The (010) surface of FeF2 [Pbcn] (11.5 Å film) was studied in r2SCAN (remark: not the ground state; doubtful: the run may have ended in a false, metastable or unconverged electronic or spin state), where its EA equals 3.3 eV. Within r2SCAN, the Va_Al (q = 0) defect in AgCuAl6 [No. 225] (32-atom cell) is found to have a DOS near EF (about ±0.4 eV) of 0.338 states/eV per atom. The (001) surface plane of IrAsTe [No. 14] (12.4 Å film) was studied in r2SCAN, where its EA equals 4.6 eV. The (010) surface plane of orthorhombic ZnSnN2 [No. 33] (10.1 Å film) was studied in PBEsol, where its VBM depth below vacuum equals 5.5 eV. Within HSE12s, HfNi2Si2 [I4/mmm] is found to have a DOS near EF (about ±0.4 eV) of 0.325 states/eV per atom. Within HSE06, the (110) surface plane of Fr2NaAsBr6 [No. 225] (11.7 Å film) is found to have a surface energy of 0.1 J/m^2. The (110) surface of MgTiCuIn [P4mm] (8.5 Å film) was studied in BEEF-vdW, where its DOS near EF (about ±0.2 eV) equals 0.960 states/eV per atom. Within PBEsol+D3(BJ), the As_Te defect (next to 1 Bi and 5 Sb) in a sheet of BiSb3Se4Te2 (1 in 4) (remark: doubtful) is found to have a vacuum work function of 5.6 eV. Within PBEsol, Hg3STe2 [No. 44] is found to have a Hill-averaged shear modulus GH of 14.38 GPa, an E_VRH of 39.11 GPa, a Poisson's ratio (Voigt–Reuss–Hill average) of 0.360, a vL (polycrystal) of 2.885 km/s, a polycrystalline transverse sound velocity of 1.350 km/s and a Debye temperature from elastic constants of 143.8 K. H substituting for O (site 5 of 5) in monoclinic Y2O3 [C2/m] (1 in 18) was studied in PBEsol, where its total spin moment ms of the cell equals 1 μB and its maximum site-projected spin moment equals 0.039 μB. Within r2SCAN, the Hf_Nb (q = 0) defect in TiHf2NbC4 [No. 10] (32-atom cell, from the pure elements) is found to have an E_form of -0.6 eV. The (110) surface plane of AuZn2Ga [No. 123] (4.9 Å film) was studied in LDA (remark: doubtful), where its vacuum work function equals 4.7 eV.